Computed values

Calculations on MgHgZnCdTe4 (space group Cm) (-3% equibiaxial strain in (010), other strain components zero) with HSE06 (remark: without LO-TO splitting) yield a highest zone-center phonon of 275 cm-1. Calculations on Co3Si (space group Pm-3m) (+1.5% equibiaxial strain in (111), other strain components zero) with r2SCAN (remark: doubtful: the run may have ended in a false, metastable or unconverged electronic or spin state; without LO-TO splitting) yield a highest zone-center phonon of 322 cm-1.